Computed values

We ran a mean-field microkinetic model on r2SCAN+rVV10//rev-vdW-DF2 (worse than guessing on published processes) on thermal NiSi ALD (substrate: Ni/Si-terminated NiSi(111), sequence: Ni(CH2CHCH2)Cp/purge/Si2H6/purge) (doses: 10 Pa for 2 s then 100 Pa for 10 s, with 5 s purges) (remark: this model missed its lab check; the model has no sink for the precursor's carbon, so any that stays limits growth; no growth of NiSi, with solid C favoured; that may be false, as this functional puts deposition too far uphill; not yet steady) and found that its net Ni deposition per ALD cycle at 200 °C is 0.012 atoms/nm², its net Si deposition per ALD cycle at 200 °C is 0.024 atoms/nm², its net Ni deposition per ALD cycle at 300 °C is 0.020 atoms/nm² and its net Si deposition per ALD cycle at 300 °C is 0.039 atoms/nm².

We ran RPBE on rescaled rev-vdW-DF2 geometries on Hf replacing one Si atom at a depth of 0.6 Å in Ni-terminated δ-Ni2Si(100) (axes b < a < c) (remark: the same calculation in rev-vdW-DF2 missed its lab check on pure metals; reference state: metastable, as a structure with a displaced host atom lies lower) and found that its energy of segregation from the corresponding site 3.5 Å deep to this site (negative if favorable) is 0.01 eV.

We ran transition-state theory on r2SCAN+rVV10 on the etch step (*NH)2(*O)SiF + H2O(g) → (*NH)(*O)SiF(OH) + *NH2 (H2O breaking the Si-N back bond) on amorphous Si2N2O with 1.7 NH2, 3.4 OH and 3.4 NH per nm² (at the Si that starts bonded to F at 1.59, O at 1.64, N at 1.69 and N at 1.71 Å, whose 1.71 Å bond breaks, 1.18 nm² cell) (remark: this method missed its lab check on barriers; its edge-sharing tetrahedra may be unusually reactive; one patch of a glass that a learned potential made; one site of one small amorphous model; the surface is metastable, as it has a lower form) and found that its log10 reaction rate (s⁻¹ per free site, from gas, 1 Torr, 25 °C) is -11.8, its log10 reaction rate (s⁻¹ per free site, from gas, 1 Torr, 250 °C) is -6.0, its log10 reaction rate (s⁻¹ per free site, from gas, 1 Torr, 600 °C) is -2.8, its log10 of the rate constant in s⁻¹ for reaction from the adsorbed state at 25 °C is -9.7, its log10 of the rate constant in s⁻¹ for reaction from the adsorbed state at 250 °C is -0.3 and its log10 of the rate constant in s⁻¹ for reaction from the adsorbed state at 600 °C is 4.8.

When a single Mo adatom on Mo(110), with half a layer of O in threefold hollows (2×1) is calculated with rev-vdW-DF2 (remark: the same calculation in r2SCAN+rVV10 missed its lab check on metal adatoms; the adatom is metastable, as it's lower once it enters or rearranges the surface), the E_ads (vs. isolated atom, negative = bound) is -4.530 eV.

When Si-H bond cleavage in Si(SiH3)(SnH3)(OH)-H (SiGeSn cluster model) by aqueous HF2⁻ (3 further explicit waters, etchant at 1 mol/L, direct path with no adduct) is calculated with LC-ωPBE-D3(BJ)/SMD//B3LYP-D4 (remark: this method missed its lab check; the change with temperature is unreliable; a lower path may exist), the log10 of the per-bond transition state theory rate in s⁻¹ at 80 °C in 1 M etchant is -7.5.

We ran DFT-r2SCAN on a Ga atom (bonded to 4 O; 3.08 Å from the defect) at an O vacancy (charge +2; the missing O was bonded to 2 In and 1 Zn; nearest metals Zn at 2.0 Å, In at 2.0 Å, In at 2.6 Å, Ga at 3.1 Å and Ga at 3.2 Å) in a-InGaZnO4 obtained at a quenching rate of 270 K ps⁻¹ (remark: not checked against measurements; a learned potential made the glass; without the cell's charged background, about 0.2 eV higher per unit of positive charge; with the core hole its sign may differ) and found that its initial-state Ga 1s core-level shift (CLS) from the mean Ga binding energy in the defect-free film is 0.13 eV and its initial-state Ga 1s core-level binding energy shift relative to the same atom in the defect-free structure is 0.14 eV.

We ran r2SCAN+rVV10 on Zr(NEtMe)4 adsorbed on TiN(111), with a full layer of O in the places of the next N (coverage 0.68 per nm², intact) (remark: an idealized termination; a bond of the surface opens) and found that its Bader charge on the adsorbate (net, positive for electron loss) is 0.31 e and its work function change upon adsorption is -2.15 eV.

When an interstitially incorporated H2 molecule in amorphous indium-zinc oxide (In:Zn molar ratio of 5:1) (Fermi level at the conduction band minimum, against H2 gas) is calculated with HISS (remark: a learned potential made the glass; not checked against measurements), the formation energy SD across sites bordering voids (H2 undissociated, charge state 0) is 0.13 eV.

When one Ag atom on a free-standing octahedral (1T) ZrS2 monolayer missing one S atom from its upper face (where it lands from above) is calculated with r2SCAN+rVV10 (remark: this method missed its lab check), the height above the mid-plane of the sheet is 1.75 Å.

When an isolated neutral Br–W atom pair (lowest electronic state found, spin-unrestricted) is calculated with scalar-relativistic PBE0 (remark: unlike r2SCAN's), the number of unpaired electrons (nα − nβ) at r = 1.5 Å is 3 and the number of unpaired electrons (nα − nβ) at r = 1.8 Å is 3.

We ran RPBE//r2SCAN+rVV10 on the reaction SiH2Cl2(g) → SiHCl2* + H* (dissociative adsorption) at the two atoms of the upper terrace's last dimer (bare Si and bare Si) on otherwise H-passivated Si(001)-2×1 surface with rebonded SB steps (4.73 nm² cell) (remark: r2SCAN+rVV10 missed its lab check on barriers) and found that its activation barrier relative to the adsorbed state is 0.11 eV, its transition state energy with respect to the isolated reactants is 0.33 eV, its reverse reaction barrier is 2.10 eV and its overall kinetic barrier (largest cumulative energy climb between any state and a later one) is 0.33 eV.

We ran ωB97M-V//ωB97X-D3(BJ) on the gas-phase protolysis Cu(acac)2 + HCOOH → Cu(HCOO)(acac) + Hacac (Hacac: acetylacetone (enol), acac: acetylacetonate) and found that its Eckart-barrier tunneling enhancement factor at the highest saddle point at 100 °C is 1, its Eckart-barrier tunneling enhancement factor at the highest saddle point at 200 °C is 1, its Eckart-barrier tunneling enhancement factor at the highest saddle point at 300 °C is 1 and its Eckart-barrier tunneling enhancement factor at the highest saddle point at 400 °C is 1.